When Sb incorporated on the Te sublattice in Be2TeSe in Pna2_1 is calculated with the study of a defect in HSE06 (with r2SCAN+rVV10's lattice and size correction), the EC − ED (HSE06) is 3.17 eV, the HSE06 defect acceptor level above the VBM is 0.77 eV, the deepest defect level from the nearest band edge (HSE06) is 0.77 eV, the HSE06 defect emission peak energy is 2.31 eV and the classical capture barrier of the defect (HSE06) is 3.81 eV.